Computed values

Task: estimate the mBEEF result for tetragonal HfPt₂Ag (space group P4/mmm).
Answer: formation energy from the elements -0.82 eV atom⁻¹

Q: What does GGA-PBEsol give for rhombohedral Be₂Pb₃S₃Se₂ (space group R3̄m)?
A: The formation energy from the elements is -0.39 eV atom⁻¹.

Task: estimate the HSE result for orthorhombic ordered Ta₀.₂₅Nb₀.₇₅VAl (space group Pmm2) ((001)-plane biaxial strain: +1%).
Answer: theoretical energy gap 0.00 eV

Task: estimate the r²SCAN result for ZrVNbN3 (space group P3m1).
Answer: theoretical energy gap 0.00 eV

Task: estimate the MACE-MPA-0 (machine-learned potential) result for tetragonal WPd₄ (space group I4/mmm) (remark: without LO-TO splitting).
Answer: highest-frequency Γ mode without LO–TO splitting 201 cm-1

Q: What does r²SCAN+D4 give for alpha-nitrogen (space group Pa3̄) (P = 3 GPa)?
A: The volume per atom is 15.5 Å^3/atom.

Task: estimate the GGA-PBEsol result for rhombohedral Sn₃AsO₄F₃ (space group R3).
Answer: ΘD (elastic) 194.2 K

Q: What does GGA-PBEsol give for rhombohedral LuAuTe₂ (space group R3̄m)?
A: The theoretical energy gap is 0.49 eV.

Task: estimate the rVV10 result for InClBr2 (space group Cm).
Answer: formation energy from the elements -1.16 eV atom⁻¹

Task: estimate the LDA (VWN) result for tetragonal In₂PtAg (space group P4/mmm) (remark: doubtful).
Answer: average band velocity magnitude at EF 9.183 10⁵ m/s

Q: What does GGA-PBEsol give for rhombohedral Sr₂BiSbO₆ (space group R3̄) (P = 2 GPa)?
A: The static dielectric constant κ is 29.0.

Q: What does GGA-PBEsol give for HgIn4Sb4Se (space group R3m)?
A: The volume per atom is 33.6 Å^3/atom.

Q: What does HSE give for rhombohedral HfNb₃O₆ (space group R3̄)?
A: The volume per atom is 13.9 Å^3/atom.

Task: estimate the PET-OMAD-S (machine-learned potential) result for cubic SrAgRhH₆ (space group F4̄3m).
Answer: formation energy from the elements -0.34 eV atom⁻¹

Task: estimate the r²SCAN+D3(BJ) result for orthorhombic Ba₂MgSb₂ (space group Cmc2₁).
Answer: formation energy from the elements -1.16 eV atom⁻¹

Q: What does r²SCAN give for rhombohedral Ba₂LaTaO₆ (space group R3̄)?
A: The lowest zone-center optical phonon frequency (negative if imaginary) is 32.25 cm-1, the average ε∞ is 4.312, the direction-averaged n(0) is 2.076 and the ne − no is -0.026.

Task: estimate the GGA-PBEsol result for K4H2ClBr (space group P2/m) (-1.5% biaxial strain in the (001) plane).
Answer: energy relative to the unstrained structure 1.044 meV per atom and average in-plane stress (tensile positive) -0.410 GPa

Task: estimate the HSE result for Cd2Zn2S3Te (space group Amm2) (at 4 GPa).
Answer: theoretical Eg^dir 1.186 eV

Task: estimate the SG4 result for monoclinic Nb₂TiMo (space group C2/m).
Answer: volume per atom 16.5 Å^3/atom

Task: estimate the B3LYP result for NaYRuH6 (space group F-43m) (-1.6% biaxial strain in the (111) plane).
Answer: theoretical Eg^dir 4.432 eV

Q: What does PET-MAD-S 1.6 (machine-learned potential) give for orthorhombic Rh₂CdSn₃ (space group Fmmm)?
A: The bulk modulus B0 is 97 GPa.

Task: estimate the GGA-PBEsol result for Zn5GaSn (space group P4/mmm).
Answer: formation energy from the elements 0.14 eV atom⁻¹

Q: What does GGA-PBEsol give for AlInGaBAs4 (space group Pm) (at 6 GPa)?
A: The lowest zone-center optical phonon frequency (negative if imaginary) is 38.85 cm-1.

Q: What does optB88-vdW give for cubic VMo (space group Pm3̄m)?
A: The volume per atom is 14.5 Å^3/atom.

Q: What does r²SCAN give for monoclinic NaGaSTe (space group Cc)?
A: The lowest zone-center optical phonon frequency (negative if imaginary) is 44.44 cm-1, the average ε∞ is 5.332 and the direction-averaged n(0) is 2.309.

Task: estimate the r²SCAN+D3(BJ) result for monoclinic CuAuF₄ (space group C2/m).
Answer: net magnetization 0.00 μB/atom

Q: What does PBEsol+DMFT give for orthorhombic PtCoGeSi (space group Pmn2₁)?
A: The theoretical energy gap is 0.00 eV.

Task: estimate the PBEsol+D3 result for tetragonal Sr₂CaSbBr₂Cl (space group P4/mmm).
Answer: electron band mass 0.35 m_e

Task: estimate the HLE16 result for InGa2AlO6 (space group R-3) (-0.75% biaxial strain in the (0001) plane).
Answer: theoretical energy gap 3.81 eV

Q: What does GGA-PBEsol give for CrB-type tantalum monoboride (remark: without LO-TO splitting)?
A: The highest-frequency Γ mode without LO–TO splitting is 614 cm-1.

Q: What does SCAN give for TiBiS2 (space group P-6m2) (+1.8% shear strain between [11-20] and [0001]) (remark: doubtful)?
A: The average band velocity magnitude at EF is 7.288 10⁵ m/s.

Q: What does r²SCAN+D4 give for monoclinic BiSb₃Te₄Br₄ (space group Cm) (remark: doubtful: it includes the strain energy of another functional's geometry)?
A: The mixing enthalpy with respect to P21/m SbTeBr and P21/m BiTeBr is -0.914 meV per atom.